Computed values

Within PBEsol+DMFT, trimanganese silicide (space group #223) (2 GPa) is found to have a largest persistent d-electron local moment in the paramagnet of 0.706 μ_B, a max. instantaneous d moment of 2.057 μ_B and a quasiparticle mass enhancement 1/Z of 1.806.